DFT results

Ni6Si2B in P-62m by DFT-r2SCAN => formation energy per atom -0.47 eV atom⁻¹
Ba6N3ClF2 in P-3m1 by r²SCAN+rVV10 => formation energy per atom -1.90 eV atom⁻¹
In2ZrOF4 in Pnma, orthorhombic by r²SCAN+rVV10 => formation energy per atom -2.85 eV atom⁻¹
C4H2N2S2 in P-1 by HSE06+D3 => formation energy per atom 0.18 eV atom⁻¹
Cs3MgI4Br in I4/mcm, tetragonal by r²SCAN+rVV10 => formation energy per atom -1.67 eV atom⁻¹
In2O in P-3m1, trigonal by DFT-HSE06 => formation energy per atom -0.57 eV atom⁻¹
Sr6HgRe12O48 in P422 by DFT-r2SCAN => formation energy per atom -2.16 eV atom⁻¹
NaLi3O in R3m, rhombohedral by DFT-r2SCAN => formation energy per atom -1.02 eV atom⁻¹